Computed values

Q: What does HSE06 ΔSCF on r²SCAN+rVV10 geometries give for a surface Zn atom (bonded to 3 O, and to O of the adsorbate; 0.7 Å below the adsorbate-free surface's top heavy atom; one of 3 alike) beside reacted Si(OEt)4 (split into C6H15O3Si (on O and Zn) and C2H5O (on Zn)) on bare a-InGaZnO₄ (surface coverage 0.86 nm⁻²) (remark: its lab check passed, but had no case like this; one small patch, and a learned potential made the glass; other products may be lower)?
A: The core-level Zn 2p3/2 binding-energy shift (relative to the substrate's own line) is 0.46 eV.